Simulation summary

At the PET-OMat-S (machine-learned potential) level, Cd2AlCr3S8 (space group R-3m) shows an E_form of -0.78 eV per atom.
According to BLYP, a cadmium dopant on an indium site in InBN2 (space group P-4m2) (sublattice concentration 1/8) (remark: doubtful: the moment doesn't fit the electron count, so bands are partly filled on this k-mesh) has a total magnetic moment per cell of 0.811 μB and a maximum local spin moment of 0.121 μB.